First-principles data

* TaWSi4(010) (#65), 8.0 Å thick layer: PW91 density of states within about 0.2 eV of the Fermi level 0.381 states/eV per atom
* B2 PdCu (Pm-3m), (110) surface, 6.4 Å film: LDA (remark: doubtful) density of states within about 0.2 eV of the Fermi level 0.767 states/eV per atom
* Ta2V3Si(10-10) (#194), 12.8 Å thick layer: PBE density of states within about 0.2 eV of the Fermi level 1.144 states/eV per atom
* TaGeSi(0001) (#153), 13.4 Å thick layer: LDA density of states within about 0.2 eV of the Fermi level 0.627 states/eV per atom
* rutile vanadium dioxide(100), 9.1 Å thick layer: PBEsol density of states within about 0.2 eV of the Fermi level 0.418 states/eV per atom, spin polarisation near the Fermi level 86.88 %, largest spin moment on one atom 1.036 μB
* Al2Cu (C2/m), (100) surface, 4.0 Å film: PBEsol density of states within about 0.2 eV of the Fermi level 0.442 states/eV per atom
* NiCuAl2(010) (#8), 4.4 Å thick layer: PBE (remark: doubtful) density of states within about 0.2 eV of the Fermi level 0.485 states/eV per atom
* S (Pm-3m), (001) surface, 10.2 Å film: PBEsol (remark: doubtful: the cells may differ in a second way, such as a distortion that only some of them made, so their differences needn't come from the stated change) density of states within about 0.2 eV of the Fermi level 0.411 states/eV per atom
* Pt3Hg (Pm-3m), (111) surface, 4.6 Å film: WC density of states within about 0.2 eV of the Fermi level 1.330 states/eV per atom
* Ti2NbN3 (#71): PBE density of states within about 0.2 eV of the Fermi level 0.405 states/eV per atom
* bct tin(110) (#139), 15.1 Å thick layer: PBEsol density of states within about 0.2 eV of the Fermi level 0.524 states/eV per atom
* ordered Zr0.5Ti0.5GeSi(110) (#22), 4.3 Å thick layer: PBEsol density of states within about 0.2 eV of the Fermi level 0.524 states/eV per atom
* WTiMo2Te8 (Pm), sheet, 2 layers: vdW-DF2 density of states within about 0.2 eV of the Fermi level 0.414 states/eV per atom
* NbWMo(001) (#63), 11.4 Å thick layer: PBE density of states within about 0.2 eV of the Fermi level 0.775 states/eV per atom
* Au3In, (100) film, about 7 Å thick: LDA density of states within about 0.2 eV of the Fermi level 0.386 states/eV per atom
* NbWS2Se2 (#8), isolated sheet, number of layers: 3: PBEsol density of states within about 0.2 eV of the Fermi level 0.529 states/eV per atom
* NbWO4 (Cmmm), (010) surface, 3.5 Å film: LDA density of states within about 0.2 eV of the Fermi level 0.640 states/eV per atom
* TaW6 (#12): r2SCAN density of states within about 0.2 eV of the Fermi level 0.365 states/eV per atom
* Fe (iron), thin film exposing the (001) face, about 7 Å thick, with cobalt in place of the outermost iron: RPBE density of states within about 0.2 eV of the Fermi level 0.948 states/eV per atom, spin polarisation near the Fermi level -65.91 %, largest spin moment on one atom 2.673 μB
* PbSi2Ge3(010) (#44), 12.2 Å thick layer: PBE density of states within about 0.2 eV of the Fermi level 0.204 states/eV per atom
* ThRhSi3(100) (#107), 4.2 Å thick layer: r²SCAN+SOC (remark: doubtful) density of states within about 0.2 eV of the Fermi level 0.472 states/eV per atom
* hcp rhenium: r2SCAN density of states within about 0.2 eV of the Fermi level 0.737 states/eV per atom
* rock-salt tantalum carbide(001) (#225), 11.1 Å thick layer: PBEsol density of states within about 0.2 eV of the Fermi level 0.329 states/eV per atom
* orthorhombic cobalt monophosphide: LDA density of states within about 0.2 eV of the Fermi level 0.511 states/eV per atom
* CoCu(001) (#10), 6.1 Å thick layer: RPBE density of states within about 0.2 eV of the Fermi level 0.882 states/eV per atom, spin polarisation near the Fermi level -65.62 %, largest spin moment on one atom 1.651 μB
* Ga (gallium), thin film exposing the (0001) face, about 12 Å thick, with aluminum in place of the outermost gallium: PBEsol (remark: doubtful) density of states within about 0.2 eV of the Fermi level 0.421 states/eV per atom
* TiNbSi4 (F222): PBE density of states within about 0.2 eV of the Fermi level 0.254 states/eV per atom
* AgInTe2 (silver indium telluride) (#166), (11-20) surface, 8.4 Å thick layer: PBEsol density of states within about 0.2 eV of the Fermi level 0.340 states/eV per atom
* ordered W0.5Mo0.5CS (#8): LDA density of states within about 0.2 eV of the Fermi level 0.362 states/eV per atom
* FeCoB(010) (#46), 10.1 Å thick layer: PBE density of states within about 0.2 eV of the Fermi level 0.827 states/eV per atom, spin polarisation near the Fermi level -44.10 %, largest spin moment on one atom 2.563 μB
* CoFe (R-3m), (11-20) surface, 5.0 Å film: PBE density of states within about 0.2 eV of the Fermi level 1.127 states/eV per atom, spin polarisation near the Fermi level -63.23 %, largest spin moment on one atom 2.831 μB
* CoNiAl2 (Cmcm): PBE density of states within about 0.2 eV of the Fermi level 0.670 states/eV per atom, spin polarisation near the Fermi level -11.93 %, largest spin moment on one atom 0.319 μB